DFT results

According to HSEsol, the (100) surface of Zr3Ta2C5 (C2/m) (18.7 Å film) has a work function of 4.8 eV.